First-principles data

G0W0 from HSE06 gives CaFe2O4-type BaDy2O4 (start: HSE06) (remark: 4f levels left out) a lowest direct QP gap from one-shot GW starting from HSE06 of 5.82 eV and a G0W0 offset of the lowest direct gap above the band gap (HSE06 starting point) of 0.00 eV.

G0W0 from HSE06 predicts that AgIn3Sb2Te2 (space group P-4m2, No. 115) (start: HSE06) has a lowest direct QP gap from one-shot GW starting from HSE06 of 0.52 eV and a G0W0 offset of the lowest direct gap above the band gap (HSE06 starting point) of 0.00 eV.

G0W0 from HSE06 predicts that La3AgSiS7 (space group P63, No. 173) (start: HSE06) has a lowest direct QP gap from one-shot GW starting from HSE06 of 3.26 eV and a G0W0 offset of the lowest direct gap above the band gap (HSE06 starting point) of 0.16 eV.

G0W0 from HSE06 gives Ag4Bi2O5 (space group Pnna, No. 52) (start: HSE06) a lowest direct QP gap from one-shot GW starting from HSE06 of 3.20 eV and a G0W0 offset of the lowest direct gap above the band gap (HSE06 starting point) of 0.07 eV.